First-principles data

compound & space group & system & method & result & lab value \\
\hline
tetragonal CuS & P4$_{2}$/mmc & - & PBEsol & a-axis length 3.429 Å; c 5.929 Å; crystallographic density D$_{x}$ 4.554 g/cc; average nearest-neighbor distance 2.267 Å; smallest separation between any copper atom and another atom 2.267 Å & CuS (P63/mmc): density 4.6 g/cm³ (288 to 298 K) \\
trigonal ScIn$_{3}$Al$_{2}$N$_{6}$ & P3m1 & - & PBEsol & a-axis length 3.384 Å; c 16.42 Å; crystallographic density D$_{x}$ 5.377 g/cc; average nearest-neighbor distance 2.008 Å; shortest bond length from In to its first coordination sphere 2.105 Å; longest In bond length in the first coordination shell 2.192 Å & - \\
tetragonal ZrPCl & P$\bar{4}$m2 & - & PBEsol & a-axis length 4.436 Å; c 6.348 Å; crystallographic density D$_{x}$ 4.191 g/cc; average nearest-neighbor distance 2.610 Å; shortest bond length from Cl to its first coordination sphere 2.594 Å; longest Cl bond length in the first coordination shell 3.233 Å & - \\
tetragonal Ca$_{2}$TiVO$_{6}$ & P4/mmm & under 1.5 GPa pressure & PBEsol & a-axis length 3.787 Å; c 7.594 Å; crystallographic density D$_{x}$ 4.193 g/cc; average nearest-neighbor distance 2.043 Å; shortest bond length from Ti to its first coordination sphere 1.893 Å; longest Ti bond length in the first coordination shell 1.927 Å & - \\